Q: What does r2SCAN give for Mn on Hf's site in HfSiO4 (I41/amd) (net spin 5 μB at charge +2 and 4 μB at charge +1) (remark: the spin is unsure; one vibration describes it poorly; one charge would lose its carrier to a band; from an extrapolated curve; such values missed their lab check)?
A: The S (q = +2, from the q = +1 geometry) is 30.

Q: What does RPBE on r2SCAN+rVV10 geometries give for a wurtzite Al0.67Sc0.33N(0001) thin-film capacitor with its top and bottom Mo(110) electrodes shorted together (8 cation planes thick, ordered alloy with zigzag chains of the rarer cation, bcc Mo strained to fit the film, abrupt single-domain model, with 1/3 N removed for each outermost cation at its top interface, at the top electrode) (remark: the same calculation in r2SCAN+rVV10 missed its lab check; includes any change in the interface's bonding)?
A: The ΔΦB for electrons (P away from electrode − P toward electrode) is -0.18 eV.

Q: What does RPBE give for Mo2C (Pbcn) (ζ-Fe2N-type (a < c < b), shear on the (010) plane in the [001] direction, all other stress components relaxed) (remark: the same calculation in r2SCAN missed its lab check; in r2SCAN an instability sets in before the peak)?
A: The ideal shear strength (ISS) taken as the first peak in true stress is 19.1 GPa.

Q: What does HSE06 give for the (N_Ge + N_Ge) complex in Ge (minimum-energy configuration at every charge state)?
A: The P_min (q = 0), lowest principal value of the elastic dipole tensor Pij (P > 0 for expansion) is -27.8 eV, the intermediate principal elastic dipole component, charge 0 (sign convention: positive = expansive) is -27.8 eV and the highest principal component of the elastic dipole tensor, P_max (charge state 0, positive for expansion of the host) is 2.2 eV.

Task: estimate the r2SCAN+rVV10 result for rutile TiO2 with 1 Be for Ti and 2 Sb for Ti in 16 formula units (lowest arrangement found, stress-free, space group P1, the ideal rutile cell's axes a ≤ b) (remark: not checked against measurements; the rutile cell is partly reconstructed; the rutile cell can't hold a distortion that may lower it; the cell is polar, so this may be a frozen ferroelectric's response; undoped rutile TiO2 comes out much too soft; includes local shifts around the defects).
Answer: polarization estimated from nominal ionic charges 10.9 μC cm⁻²

Q: What does DD-r2SCAN give for Cl on C's site next to P on Si's site in 4H-SiC (P63mc) (in its lowest form at each charge) (remark: not checked against measurements)?
A: The lowest eigenvalue of the elastic dipole tensor in charge state +2, with the Fermi level at the VBM (positive for lattice expansion) is 7.2 eV, the middle eigenvalue of the elastic dipole tensor, charge state +2, EF at the valence band maximum (positive for lattice expansion) is 15.4 eV and the largest principal value of the elastic dipole tensor in charge state +2 with the Fermi level at the VBM (positive for lattice expansion) is 23.3 eV.

Task: estimate the r2SCAN+rVV10 with HSE06 band edges result for Mo_Mg in MgZnSe2 (P-4m2) (chemically ordered alloy) (remark: less sure for a partly filled d or f shell; the host's gap may be too narrow).
Answer: (2+/1+) CTL above the VBM 1.20 eV, (2+/1+) CTL below the CBM 1.74 eV, (1+/1-) CTL above the VBM 2.30 eV and (1+/1-) CTL below the CBM 0.64 eV

Task: estimate the ωB97M-V//ωB97X-D3(BJ) result for gaseous BH(tBu)2 (name: bis(tert-butyl)borane).
Answer: IE_v 9.56 eV and adiabatic IE 8.80 eV

Q: What does HSE06 give for Co_La in A-type La2O3 (charge +3, spin 5/2, about Cs symmetry, nucleus: La with 7 O at 2.34 to 2.72 Å, 3.99 Å from the atom with the most spin, mean of 2 alike) (remark: a lower, rearranged state exists)?
A: The atomic spin population (Voronoi partitioning) is 0.004 electrons, the integrated p spin density inside the atomic PAW sphere is 0.002 electrons and the d-projected spin magnetization within the atom's PAW sphere is 0.001 electrons.

Task: estimate the r2SCAN+rVV10 result for the reaction Si-C + HBr → Si-Br + H-C of one molecule with one Si-C bond in amorphous SiOCN with 11 at.% H (Si40O40N18C10H14 model) (attack on one representative Si center with 2 O, 1 N and 1 C neighbors, breaking its 1.88 Å bond to C with 2 H and 2 Si neighbors at 106°, 106° and 129° to that bond) (remark: the glass is a bond-switching model; rough, as the saddle's unstable mode wasn't resolved).
Answer: zero-point correction to ETS, with the free gas and the empty glass as reference 0.02 eV

Task: estimate the PBE0-D3(BJ)/SMD//B3LYP-D4 result for the aqueous oxidation of the Si-H bond of Si(SiH3)2F-H (a cluster model of silicon) by H2O2 with HCl (3 further explicit waters, etchant at 1 mol/L, its parts already together, multistep oxidation) (remark: this method missed its lab check).
Answer: Gibbs free energy of the reactant complex relative to the separated reactants at 25 °C 12.4 kJ mol⁻¹, Gibbs free energy of the intermediate (adduct) relative to the separated reactants at 25 °C 65.8 kJ mol⁻¹, relative Gibbs energy of TS2 at 25 °C (forming H–O, breaking Si–H and O–O, separated reactants = 0) 104.1 kJ mol⁻¹ and relative Gibbs energy of the post-reaction complex (25 °C, separated reactants as zero) -426.3 kJ mol⁻¹

Task: estimate the r2SCAN+rVV10 result for an F atom (bonded to Si, and to Hf of the surface) of intact adsorbed SiMe3F on hydroxylated (-111) surface of monoclinic HfO2 with 2.3 terminal and 2.3 bridging OH groups per nm² (adsorbed at an areal density of 0.76/nm²) (remark: at best metastable, as a reacted form is lower).
Answer: d_F-Si 1.67 Å, F–Hf(surf) bond length 2.27 Å and z coordinate relative to the highest non-hydrogen atom of the slab without adsorbate 0.6 Å

Q: What does r2SCAN on HSE06 geometries give for the (La_Zr + H_i) complex in HfZrO4 (Pc) (polar orthorhombic phase, Hf and Zr in alternate (001) planes, charge +1, spin 1/2, about C1 symmetry, nucleus: H with 1 O at 0.97 Å, 1 Hf at 2.40 Å, 1 Zr at 2.48 Å and 1 La at 2.92 Å, part of the defect, 5.01 Å from the atom with the most spin) (remark: a lower, rearranged state exists)?
A: The isotropic ¹H HFCC a_iso is 0.01 MHz, the ¹H anisotropic hyperfine constant b (A∥ = a + 2b) is 0.49 MHz and the atomic spin population (Voronoi partitioning) is 0.000 electrons.

Task: estimate the RPBE//rev-vdW-DF2 result for the elementary step MoP(PF3)3* → Mo(PF3)3* + P* on β-Mo2N(001) (Mo/N termination) (remark: this method puts whole depositions too far uphill).
Answer: reaction energy E_rxn, non-interacting separate adsorbates 0.10 eV

Q: What does PBEsol on rescaled r2SCAN geometries give for helium trapped by the nickel vacancy in Ni2Al3 (P-3m1) (He with 8 Al and 5 Ni neighbors, including vacancy formation, chemical potentials from gaseous He and pure Ni) (remark: not checked against measurements; a site further from the vacancy may bind it more)?
A: The solution energy E_sol excluding zero-point energy is 3.57 eV and the ZPE-corrected solution energy (ZPE from r2SCAN) is 3.67 eV.

Task: estimate the PBEsol on HSE06 geometries result for a Si dangling bond (backed by three Si, a model of the Pb1 centre) with added Br (charge 0; at the interface; nearest its centre are Br at 1.1 Å, Si at 1.1 Å and Si at 2.6 Å) in a stack of SiO2 on Si(001) (remark: atoms' shifts narrowly missed their lab check; one small model of the interface).
Answer: defect-induced Si 2p BE shift in the initial-state approximation (one atom, 4.2 Å from the defect center) -0.03 eV, defect-induced O 1s BE shift in the initial-state approximation (one atom, 4.2 Å from the defect center) 0.02 eV, defect-induced Si 2p BE shift in the initial-state approximation (one atom, 4.4 Å from the defect center) -0.08 eV and defect-induced Si 2p BE shift in the initial-state approximation (one atom, 4.5 Å from the defect center) 0.04 eV